Simulation summary

With RPBE+D4, we obtain for W_Si at the coincidence-site-lattice interface between Si-terminated CoSi2(111) and bilayer graphene (one solute atom per 1.10 nm², matched at 3:7 surface cells, rotated by 10.9°, graphene strained by 0.1% and 0.1%) (remark: the same calculation in r2SCAN missed its lab check; an idealized interface, with no sites tried inside the graphene) a free-surface minus interface segregation energy per solute atom (Rice-Wang, negative = embrittling), with the solute on the CoSi2 fracture surface of 0.03 eV.
Calculations on WSi2 (C11b), (103)[010] symmetric tilt GB, Ru on W site (one solute atom per 1.00 nm²) with RPBE (remark: not checked against measurements) yield a solute-induced change in the work of separation per solute atom in the Rice-Wang model, lowest-energy site on either fracture surface (negative = embrittling) of -1.43 eV.
Calculations on P in place of Mo at the coincidence heterointerface of tetragonal MoSi2(110) and pure Ru(0001) (one solute atom per 1.24 nm², matched at 7:19 surface cells, rotated by 4.2°, Ru strained by 1.6% and 1.3%) with r²SCAN (remark: this method missed its lab check; an idealized interface, with no sites tried inside the Ru; the conductor would break within itself first) yield a Rice-Wang change in work of separation per solute atom, solute on the Ru fracture surface (negative if embrittling) of -3.01 eV and a Δ(2γ_int), solute on the Ru fracture surface of -0.39 J/m2.
With r²SCAN, we obtain for C at the Σ5 (001) twist grain boundary in fcc Ir (one solute atom per 0.74 nm²) (remark: only its sign was checked against measurements) a free-surface minus interface segregation energy per solute atom (Rice-Wang, negative = embrittling), with the solute at its as-cleaved surface site of -0.75 eV and a change in work of separation per unit area (solute left in its as-cleaved position) of -0.16 J/m2.
With GGA-PBEsol, we obtain for substitutional P on the Ru site at the RuAl(110)/Ti(0001) coincidence interface (one solute atom per 1.26 nm², matched at 10:18 surface cells, rotated by 5.3°, Ti strained by -2.2% and -4.2%) (remark: the same calculation in r2SCAN missed its lab check; an idealized interface, with no sites tried inside the Ti; the conductor would break within itself first) a free-surface minus interface segregation energy per solute atom (Rice-Wang, negative = embrittling), with the solute on the RuAl fracture surface of -1.55 eV.
Calculations on Ti substituting for Al at the Σ7 (321)[-111] symmetric tilt grain boundary in CsCl-type NiAl (one solute atom per 0.92 nm²) with GGA-PBEsol (remark: not checked against measurements) yield a free-surface minus interface segregation energy per solute atom (Rice-Wang, negative = embrittling), with the solute at its as-cleaved surface site of 0.27 eV.
Calculations on Mo at the Rh/TaN coincidence phase boundary, (111) plane of Rh against the Ta-terminated (0001) plane of WC-type TaN (one solute atom per 1.00 nm², matched at 16:13 surface cells, rotated by 13.9°, TaN strained by 1.5% and 1.5%) with r²SCAN (remark: this method missed its lab check; an idealized interface, with no sites tried inside the TaN; the host has moments that may be an artifact; the conductor would break within itself first) yield a free-surface minus interface segregation energy per solute atom (Rice-Wang, negative = embrittling), with the solute on the TaN fracture surface of 1.57 eV and a segregation-induced change in W_sep per unit area (solute staying on the TaN fracture surface) of 0.25 J/m2.
With GGA-PBEsol, we obtain for interstitial B at the B20 CoSi(001)/N-terminated TiN(111) interface (one solute atom per 1.15 nm², matched at 6:15 surface cells, rotated by 0°, TiN strained by 1.5% and -2.4%) (remark: the same calculation in r2SCAN missed its lab check; an idealized interface, with no sites tried inside the TiN; the interface was relaxed in a higher electronic state) a free-surface minus interface segregation energy per solute atom (Rice-Wang, negative = embrittling), with the solute on the CoSi fracture surface of 1.35 eV.
Calculations on tantalum atom replacing aluminum at the Σ3 [1-10](111) symmetric tilt grain boundary in IrAl of CsCl type (one solute atom per 0.62 nm²) with RPBE (remark: not checked against measurements; the fracture surfaces are metastable) yield a free-surface minus interface segregation energy per solute atom (Rice-Wang, negative = embrittling), with the solute at its as-cleaved surface site of 1.33 eV.
With RPBE, we obtain for the Ti→Mn substitution at the coincident-site-lattice interface of C54 TiSi2(001) and body-centered cubic Ta(110) (one solute atom per 1.18 nm², matched at 6:15 surface cells, rotated by 10.7°, Ta strained by 1.6% and 0.2%, with a the shortest axis and c the longest) (remark: the same calculation in r2SCAN missed its lab check; an idealized interface, with no sites tried inside the Ta; the conductor would break within itself first) a Rice-Wang change in work of separation per solute atom, solute on the Ta fracture surface (negative if embrittling) of 1.35 eV.
Calculations on Pd solute at the Σ9(221)[1-10] STGB in bcc Mo (one solute atom per 0.89 nm²) with GGA-PBEsol (remark: only its sign in r2SCAN was checked against measurements) yield a solute-induced change in the work of separation per solute atom in the Rice-Wang model, lowest-energy site on either fracture surface (negative = embrittling) of -0.50 eV.
With RPBE, we obtain for Rh at the Cu(111)/TiN(111) coincidence interface with N-terminated TiN (one solute atom per 0.66 nm², matched at 4:3 surface cells, rotated by 30°, TiN strained by -2.4% and -2.4%) (remark: the same calculation in r2SCAN missed its lab check; an idealized interface, with no sites tried inside the TiN) a free-surface minus interface segregation energy per solute atom (Rice-Wang, negative = embrittling), with the solute on the TiN fracture surface of 1.00 eV.